Calculated properties

Within ωB97M-V/SMD//B3LYP-D4, the second TS for breaking the Si-Si bond of SiH2(SiH3)-SiH3 (model cluster for silicon) by HF2⁻ in water (no further explicit waters, etchant at 1 mol/L, associative path; at this point: Si-Si breaks) is found to have a Wiberg bond index (WBI) for the Si-Si bond to the departing group of 0.61, a charge of the central Si in Knizia's intrinsic atomic orbital scheme of 0.66 e and an IAO partial charge of the leaving silicon atom of 0.01 e.

gaseous GaH(OH2) (name: aquahydridogallium) was studied in G0W0@ωB97X-D3(BJ)//ωB97X-D3(BJ), where its ionization energy of occupied level 1, counted from the highest, degenerate levels grouped equals 7.6 eV.